We ran PBEsol on the (10-10) surface of Sc2Ni3Zn (P63/mmc) (8.6 Å film) and found that its work function φ is 3.54 eV. We ran r2SCAN on Ti5NiGa4 (1 1 0) (P4/mmm, No. 123) (3.9 Å thick layer) and found that its work function φ is 3.89 eV. When RuFeRhGa (1 1 0) (F-43m, No. 216) (4.2 Å thick layer) is calculated with PBEsol, the work function φ is 4.86 eV. When a (10-10) film of MgIr2Sn2 (about 12 Å thick (on the ordered crystal's own axes)) is calculated with PBEsol, the work function φ is 4.67 eV. We ran HSE06 on the (100) surface of W6Mo (Fmmm) (7.9 Å film) and found that its work function φ is 4.29 eV. When a 2D form of TiVSn2S8 (P2/m, No. 10) (1-layer slab) is calculated with r²SCAN+D3(BJ) (remark: doubtful: the cells may differ in a second way, such as a distortion that only some of them made, so their differences needn't come from the stated change), the work function φ is 6.38 eV. When a sheet of NbWMoSe6 (Cm) (1 layer) is calculated with r²SCAN+D3(BJ), the work function φ is 5.47 eV. When AuSn3Sb (0 0 1) (P2_1/c, No. 14) (17.8 Å thick layer) is calculated with LDA, the work function φ is 4.37 eV. We ran HSE12s on IrRh2Pt (11-20) (R-3m, No. 166) (8.1 Å thick layer) and found that its work function φ is 4.77 eV. When ordered Ta0.8Nb0.2Mo (1 0 1) (P4/mmm, No. 123) (9.4 Å thick layer) is calculated with r²SCAN+SOC, the work function φ is 3.90 eV. When the (10-10) surface of Co2Ni2Cu (P-3m1) (4.3 Å film) is calculated with optPBE-vdW, the work function φ is 4.67 eV. We ran HSE06 on PtAuAgZn (1 1 0) (P4mm, No. 99) (4.1 Å thick layer) and found that its work function φ is 4.66 eV.